First-principles data

freestanding (-111)-oriented monoclinic HfO2 (P21/c) thin film with a thickness of 6 cation layers, bare, doped with 1 Nb for Hf and 1 N for O per 44 Å² cell, dopants in the outermost cation layer; one-shot HSE06 on r2SCAN+rVV10 orbitals and geometries (remark: the same calculation in r2SCAN+rVV10 missed its lab check); segregation energy from the film's middle (negative if favorable): -0.513 eV per Nb